Calculated properties

r2SCAN+rVV10 run on bare ruthenium(0001), reaction Ru(tmm)(CO)3 → C7H5O3Ru* + H* (by C-H scission; Ru(tmm)(CO)3 = tricarbonyl(trimethylenemethane)ruthenium) at a full inhibitor layer of acetylacetone (enol) (bound by Hacac → C5H7O2* + ½ H2; 2.5 per nm²), 1.57 nm² supercell finished: Bader partial charge on the reacting Ru atom in the transition-state structure = 0.08 e, Bader partial charge on the reacting C atom in the transition-state structure = -0.35 e, Bader partial charge on the reacting H atom in the transition-state structure = -0.01 e